AlVWO6 (space group Pbcn)
functional: r²SCAN+DMFT at 600 K with no U on the anions
photon energy at which an insulator's DMFT absorption coefficient reaches 5 μm⁻¹: 1.9 eV
DMFT solar absorptance of a 200 nm film: 54 %
α_DMFT(λ = 633 nm): 5.2 per μm
633 nm optical reflectivity within DMFT: 20 %